{"formula": "tetragonal Ni9Ga3C (nickel gallium carbide)", "sg": "P4/mmm", "xc": "LDA", "remark": "doubtful: it includes the strain energy of another functional's geometry", "ΔH_f [eV/atom]": -0.2}